PBEsol predicts that Pb substituting for Ir (site 2 of 2) in FeIr3 (P4/mmm) (1 in 24) has a lattice parameter along the a axis of 3.797 Å, a lattice parameter c of 3.782 Å, a doped-site bond distance d$_{avg}$, averaged over the 12 nearest neighbours of 2.765 Å and a relative change in mean atomic volume of 1.997 %.
PBEsol gives the (100) surface of GaAl4PSb4 (Imm2) (6.4 Å film) a surface energy σ of 0.7 J m⁻².
AM05 gives CuFeCoSn$_{2}$ (Pmma, No. 51) (remark: doubtful: it includes the strain energy of another functional's geometry) a formation energy per atom of -0.1 eV atom⁻¹.
WC gives the BaIr (11-20) surface (P6$_{3}$/mmc, No. 194) (film thickness 5.3 Å) (remark: doubtful) a DOS within ~0.2 eV of E$_{F}$ of 0.411 states/eV per atom.
HSE06 gives the scheelite-type calcium molybdenum oxide (101) surface (film thickness 4.7 Å) an ionization energy of 8.3 eV.
r2SCAN+rVV10 gives the $\mathrm{Si_{Al}}$ defect in MnAlF$_{5}$ (Cmcm, No. 63) (1 out of 6) a substitution energy E$_{sub}$ of 5.1 eV.
r2SCAN+rVV10 predicts that CoSeS (P3m1, No. 156) has a DOS within ~0.2 eV of E$_{F}$ of 0.580 states/eV per atom and a mean magnitude of the group velocity on the Fermi surface of 4.194 10⁵ m/s.
BLYP predicts that LaNiBi (F-43m, No. 216) (remark: doubtful: the gap is so narrow that the bands may be crossed or inverted) has a calculated E$_{gap}$ of 0.1 eV.
HSE06 predicts that the BaIrGaO$_{6}$ (11-20) surface (P312, No. 149) (film thickness 10.4 Å) has a calculated E$_{gap}$ of 0.9 eV.
r2SCAN predicts that the $\mathrm{Se_{As}}$ defect (site 1 of 2) in In$_{2}$PAs (R3, No. 146) (1 out of 8) has a lattice parameter along the a axis of 10.43 Å, a lattice parameter c of 12.75 Å, a doped-site bond distance d$_{avg}$, averaged over the 4 nearest neighbours of 2.782 Å and a relative change in mean atomic volume of 0.867 %.
HSE06 predicts that the $\mathrm{Ti_{Zr}}$ defect (8-fold site) in ZrNiCuAl (P-6m2, No. 187) (1 out of 8) (remark: doubtful: it includes the strain energy of another functional's geometry) has a substitution energy E$_{sub}$ of 0.5 eV.
PBEsol gives the neutral $\mathrm{v_{H}}$ defect (site 1 of 2) in KCuH$_{2}$ (C2/m, No. 12) (supercell size: 32 atoms) a total magnetic moment per cell of 1 μB and a highest spin moment of any atom of 0.028 μB.
LDA gives Sc$_{3}$Rh$_{2}$In$_{4}$ (P-6, No. 174) a DOS within ~0.4 eV of E$_{F}$ of 0.572 states/eV per atom.
r2SCAN-L predicts that Nb3MoRu2 (Cmmm) has a DOS within ~0.2 eV of E$_{F}$ of 0.754 states/eV per atom.
r2SCAN predicts that the (110) surface of ZrNb4Mn5 (P4/mmm) (4.3 Å film) has a spin polarization near the Fermi level of -16.96 % and a highest spin moment of any atom of 3.110 μB.
PBEsol predicts that the neutral $\mathrm{S_{P}}$ defect in a sheet of CaPS$_{3}$ (40-atom supercell, referenced to the pure elements) has an E$_{f}$ of 2.8 eV.
PBEsol predicts that In substituting for Zn (4-fold site) in Ba2Au4AgZn3 (C222) (1 in 9) has a lattice parameter along the a axis of 6.514 Å, a length of lattice vector b of 6.634 Å, a lattice parameter c of 10.44 Å, a doped-site bond distance d$_{avg}$, averaged over the 4 nearest neighbours of 2.848 Å and a relative change in mean atomic volume of 0.867 %.
r2SCAN+D3(BJ) gives the Sr$_{4}$CaO$_{5}$ (001) surface (I4/m, No. 87) (film thickness 5.1 Å) an ionization energy of 3.6 eV.
r2SCAN predicts that the AgPbSeF (100) surface (P4/nmm, No. 129) (film thickness 12.3 Å) has a surface energy σ of 0.4 J m⁻².
PET-MAD-S 1.6 (machine-learned potential) gives the (11-20) surface of Au3Cu (R-3m) (8.5 Å film) a surface energy σ of 1.2 J m⁻².
r2SCAN predicts that Fe$_{2}$GeSi (P4/mmm, No. 123) has an elastic modulus C$_{33}$ of 402.6 GPa, an elastic modulus C$_{44}$ of 49.80 GPa, a Voigt-Reuss-Hill Poisson ratio ν$_{VRH}$ of 0.348, an isotropic aggregate V$_{P}$ of 6.468 km/s, a speed of sound (shear waves, polycrystal) of 3.124 km/s and a Debye temperature (elastic) of 471.3 K.
LDA predicts that Na3YCl6 (R-3) has a calculated E$_{gap}$ of 5.2 eV.
PBEsol gives a (110)-oriented film of Sr$_{2}$MgZn (~14 Å thick, indexed on the ordered crystal's axes) a workfunction of 2.8 eV.
PBEsol+D3(BJ) gives CuHg$_{2}$GaTeS$_{3}$ (Cm, No. 8) (remark: doubtful: it includes the strain energy of another functional's geometry) a formation energy per atom of -0.3 eV atom⁻¹.